Computed values

## TiRhSn in Cm
r²SCAN results
electron effective mass along [010]: 2.6 m₀
electron effective mass at 3° from [10−1]: 2.8 m₀
electron effective mass at 5° from [101]: 5.0 m₀

## C13H16N2O3 in P-1
r2SCAN+rVV10 results
C11: 20.4 GPa
C12: 12.1 GPa
C13: 16.2 GPa
C22: 25.1 GPa
C23: 14.7 GPa
C33: 26.5 GPa